Computed values

Task: estimate the r2SCAN+rVV10 result for the reaction PH2C(CH3)3(g) → PHC(CH3)3* + H* (dissociative adsorption) at neighbouring atoms of two dimers in one row (bare Ge and bare Ge) on clean Ge(001)-(2×1) (surface supercell of 2.56 nm²) (remark: not checked against measurements).
Answer: ΔE_ads before reaction (negative if bound) -1.55 eV and reaction energy relative to the separated reactants -1.47 eV